Computed values

Compound; Space group; System; Theory; Computed bandgap energy [eV]; measured
ordered ZnSe0.5Te0.5; R3m; -; HSE06; 1.48; ZnSe0.5Te0.5 (alloy, F-43m): band gap 2.12 eV
Co3Ag; Pmmn; -; HSE12; 0.00; -
TaNbO5; P2_1/m; -; HSE06@PBE; 4.10; -
Fr4RbBr5; Immm; (001)-oriented surface, 12.8-Å-thick slab; HSE06; 4.45; -